compound & space group & case & method & remark & result & expt. \\
\hline
TaVO$_{5}$ & P2$_{1}$/m & - & DFT-PBE & - & theoretical min. direct gap 1.809 eV & - \\
galena (lead(II) sulfide) & Fm$\bar{3}$m & (001) facet, 14.7-Å-thick slab & DFT-PBEsol & - & ionization potential 4.31 eV & PbS (Fm-3m): ionisation energy = 5 eV (photoemission threshold) \\
ZrPt$_{2}$Se$_{3}$Te$_{3}$ & Cm & 2D sheet, number of layers: 2 & DFT (LDA) & doubtful & CBM depth below vacuum 4.64 eV & - \\
Al$_{2}$TaNbO$_{8}$ & P2 & - & DFT-PBEsol & - & mean nearest-neighbour (NN) distance of aluminum for a coordination number of 6 1.915 Å & - \\